Computed values

Calculations on CdI2-type SiS2 with Boltzmann equation in r2SCAN+rVV10 yield a share of the lattice thermal conductivity that is tunnelling between modes at 300 K by the Boltzmann equation in r2SCAN of 1.00 %, a ratio of the best direction's lattice thermal conductivity to the worst's at 300 K by the Boltzmann equation in r2SCAN of 12.25, a lattice thermal conductivity in its worst direction at 300 K by the Boltzmann equation in r2SCAN of 2.90 W/(m K), a mean width of the phonons, as a share of their frequency, at 300 K by the Boltzmann equation in r2SCAN of 1.00 % and a mean lattice thermal conductivity in r2SCAN with dispersion forces at 300 K of 24.65 W/(m K).

With r2SCAN meta-GGA, we obtain for the (100) surface of YRh2 (Fd-3m) a work function of 3.6 eV.